First-principles data

With r²SCAN-D4//ωB97X-D3(BJ), we obtain for RhCl(CO) + NH3 → RhH(NH2)Cl(CO) (gas phase, oxidative addition) (remark: the same calculation in ωB97M-V missed its lab check on transition metals' reaction enthalpies) a ΔrH(298 K) of -65.5 kJ mol⁻¹. With optB88-vdW//rev-vdW-DF2, we obtain for CN(ads) on IrAl(110), mixed Al–Ir termination (1.02 nm² cell) (remark: not checked against measurements) an average formation energy per adsorbate at a coverage of 7.8 nm⁻², relative to gas-phase CH4, NH3 and H2 of 2.27 eV and an average formation energy per adsorbate at a coverage of 11.7 nm⁻², relative to gas-phase CH4, NH3 and H2 of 2.89 eV. With LAK on r²SCAN geometries, we obtain for a Ga atom (neighbours O at 1.77, 1.87, 1.89 and 1.93 Å; nearest metal Ga at 2.79 Å; 2.26 Å from the defect) at an O vacancy (charge +1; the missing O was bonded to 2 Ga and 1 Zn; nearest metals Zn at 1.9 Å, Ga at 2.1 Å, Ga at 2.3 Å, Ga at 3.2 Å and Zn at 3.2 Å) in a-GaZnO (Ga:Zn = 1:1) (remark: not checked against measurements; a learned potential made the glass; it may ionize in a larger cell; the isotropic part lacks core polarization; this form is never the stable one in HSE06) a ⁶⁹Ga Fermi-contact hyperfine constant of 66.0 MHz, a principal ⁶⁹Ga hyperfine coupling constant of smallest magnitude of 62.0 MHz, an intermediate-magnitude principal value of the ⁶⁹Ga hyperfine tensor of 62.0 MHz and a largest-magnitude ⁶⁹Ga A-tensor principal component of 73.0 MHz. With ωB97X-D3(BJ), we obtain for the pre-reaction complex for the gas-phase abstraction reaction WO2Cl2 + H → WO2Cl + HCl (doublet) a distance between the W and Cl atoms whose bond is broken in the reaction of 2.25 Å, a Mayer bond order of the W–Cl bond broken in the reaction of 1.09, a r_H–Cl (bond formed during the reaction) of 3.55 Å and a H–Cl Mayer BO (bond made in the reaction) of 0.00. Calculations on gaseous Rh(hfac)⁻ (anion of: (hexafluoroacetylacetonato)rhodium) with ωB97M-V//ωB97X-D3(BJ) (remark: spin-contaminated) yield a ground state multiplicity M of 2. Calculations on gaseous W(CO)2(N2)⁻ (anion of: dicarbonyl(dinitrogen)tungsten) with ωB97M-V//ωB97X-D3(BJ) yield a ground state multiplicity M of 2. With HISS, we obtain for the Cl-vacancy pair (Cl_C–Vac_C) in 4H-silicon carbide (space group No. 186) (on the hexagonal site of C and the hexagonal site of C, net spin 1 μB at charge 0 and 0 μB at charge -1) (remark: such values missed their lab check) a Franck–Condon energy EFC in final charge state 0, from the ground-state geometry of initial charge state -1 of 0.64 eV, a Huang–Rhys factor S for relaxation in charge state 0 from the geometry of charge state -1 of 9.6, an effective vibrational quantum ħΩ at charge 0 along the generalized coordinate Q between charge states 0 and -1 of 62 meV, a Franck–Condon energy EFC in final charge state -1, from the ground-state geometry of initial charge state 0 of 0.50 eV, a Huang–Rhys factor S for relaxation in charge state -1 from the geometry of charge state 0 of 7.2 and an effective vibrational quantum ħΩ at charge -1 along the generalized coordinate Q between charge states 0 and -1 of 64 meV. Calculations on rock salt Al0.75Sc0.25N with Zn on 18.8% of the cation sites and compensating vacancies on 6.25% of the N sites (stress-free, one quasi-random Al27Sc12Zn9N45 cell) with DFT (PBEsol) (remark: not checked against measurements) yield an a of 4.225 Å. With DFT (PBEsol), we obtain for rock-salt MgO with 4 Be for Mg in 16 formula units (one quasi-random cell, (001) film at -2% biaxial strain, space group P1) (remark: not checked against measurements) a computed band gap of 4.64 eV. With DFT (r2SCAN), we obtain for Cu replacing Si in alpha-quartz silica (space group No. 154) (in its lowest form at each charge) (remark: the supercell may bias an open shell's anisotropy; not checked against measurements) a lowest diagonal component of the elastic dipole tensor in its principal axes, for charge state -1 and a Fermi level at the valence band edge (positive if it swells the crystal) of 0.1 eV, a middle eigenvalue of the elastic dipole tensor, charge state -1, EF at the valence band maximum (positive for lattice expansion) of 1.1 eV and a highest elastic dipole principal value for the defect with charge -1, Fermi level at the top of the valence band (expansion positive) of 4.2 eV. Calculations on the gas-phase reaction [ZnEtCl]2 → 2 ZnEtCl with a collision-limit estimate on CCSD(T)//PBE0-D3(BJ) (remark: not checked against measurements) yield an upper limit of log10 k∞ (k∞ in s⁻¹) at 200 °C of 10.2, an upper limit of log10 k∞ (k∞ in s⁻¹) at 300 °C of 11.6 and an upper limit of log10 k∞ (k∞ in s⁻¹) at 400 °C of 12.6. With DFT (r2SCAN), we obtain for C on O's site next to Lu on Hf's site in monoclinic HfO2 (space group P21/c) (charge +2, at a 3-fold site of O, C1 symmetry, atom: the defect's C, with 2 O, 2 Hf and 1 Lu as neighbours) an Einstein frequency along the stiffest axis (all other atoms fixed) of 880 1/cm, a ν̃_E (intermediate-stiffness axis, all other atoms fixed) of 739 1/cm and a ν̃_E (softest axis, all other atoms fixed) of 472 1/cm. With HSE06-D3//r²SCAN+rVV10, we obtain for AlMe3 adsorbed on fluorinated MgO(111), with 13.1 bridging F per nm² (coverage 1.09 per nm², intact) (remark: not checked against measurements; counts from the monomer, though the vapour can be largely dimers) an Ead (negative values indicate attraction to the surface) of -0.64 eV. With r²SCAN+rVV10//rev-vdW-DF2, we obtain for the reaction AlH* → Al* + H* on Rh(111) (remark: this method puts whole depositions too far uphill; the slab's lower magnetic state isn't used) a reaction energy with each species adsorbed separately of -0.22 eV. With scalar-relativistic CCSD(T), we obtain for the Cu + Zr system (two neutral atoms in free space) (lowest electronic state found, spin-unrestricted) (remark: unlike r2SCAN's) a net unpaired electron count at an internuclear distance of 0.6 Å of 3. Calculations on the metathesis reaction Al(CH3)2Cl + SiH2Cl2 → AlH(CH3)Cl + SiHCl2CH3 in the gas phase with CCSD(T)//ωB97X-D3(BJ) (remark: not checked against measurements) yield a ΔrH(298 K) of -9.8 kJ mol⁻¹. Calculations on the reaction Mo(CH2CHCH2)Cp(CO)2* → Mo(CH2CHCH)Cp(CO)2* + H* on Mo(110) precovered with 1.7 CH2CHCH2 per nm² (1.75 nm² cell) with harmonic transition-state theory on optB88-vdW//rev-vdW-DF2 (remark: the same calculation in rev-vdW-DF2 missed its lab check on clean surfaces' barriers; may be too fast, as any rise to the separated fragments isn't counted) yield a log10 of the reactive sticking probability at 300 °C, assuming no blocking by the layer of 0.0. Calculations on the gas-phase protolysis RhCp(CO)2 + CH3OH → Rh(CH3O)(CO)2 + CpH with ωB97X-D3(BJ) yield a ΔS‡(298 K, 1 bar) relative to separated reactants on the singlet surface of -168.4 J/(mol K) and a zero-point energy of the singlet transition state relative to the separated reactants of -7.9 kJ mol⁻¹. With DD-RSH-CAM, we obtain for the Ti interstitial in ZnSe (zinc selenide) (remark: a lower state may be missing; this method missed its lab check on levels) a no-phonon line energy for hole trapping by the defect in charge state +1 of 2.10 eV, an E_rel (h⁺ capture at q = +1) of 0.28 eV, an avg. phonon energy (h⁺ capture at q = +1) of 26 meV, a lower-bound estimate of the Huang–Rhys parameter S for hole trapping in charge state +1 of 10.6, a crossing-point barrier for nonradiative multiphonon hole capture by the center in charge state +1 of 3.01 eV and an emission peak energy for radiative hole capture in charge state +1 of 1.83 eV. With DFT (r2SCAN), we obtain for an additional O atom in a-W2N (mean over cells, at the highest saddle of the easiest endless path) (remark: a learned potential made the glass) a distance from O to the nearest host atom of 1.94 Å and a coordination number of O of 3.3. With harmonic transition-state theory on RPBE//rev-vdW-DF2, we obtain for the elementary step AlH3I* + * → AlH2I* + H* on Cu(111) (remark: the path may not begin at the reactant's pose; the saddle is mainly another motion than the bond's breaking) a log₁₀(k_−1/s⁻¹), reverse step, per site with θ = 1 for each reacting adsorbate, T = 300 °C of 10.6. Calculations on a freestanding Ga2O3 membrane with (-201) faces and 6 cation layers, taken from the β polymorph (C2/m) (indexed on a 12.2 × 3.0 × 5.8 Å cell, 2×1 cell, with 4 H2O taken up on each face per 45 Å² cell) with r²SCAN on r²SCAN+rVV10 geometries (remark: not checked against measurements) yield an energy relative to the bulk β (C2/m) phase and free H2O at 0 K of -154.3 meV per cation. Calculations on the gas-phase dissociation TiF3(NMe2) → TiF3 + NMe2 with PBE0-D3(BJ)//ωB97X-D3(BJ) (remark: not checked against measurements) yield an energy required to break the bond at T = 0 K of 3.08 eV. With DFT (r2SCAN), we obtain for rhombohedral InGaZnO4 (R3m) with Hf substituting for 11.1% of the In (1.4×10²¹ dopants per cm³) (crystal with Ga and Zn in separate layers, periodic array of neutral dopants, at the undoped r2SCAN lattice, site symmetry m, no spin-orbit coupling) (remark: not checked against measurements; another form is close in energy, and other methods may prefer it) a Fermi level position above the CBM (pristine host, same electron density, compensating jellium) of 1.344 eV.